W2Ni2TiHf (#44) | WC (remark: doubtful: it includes the strain energy of another functional's geometry) | enthalpy of mixing ΔH_mix from the F-43m end members HfTiNi4 and HfTiW4: 147.8 meV/atom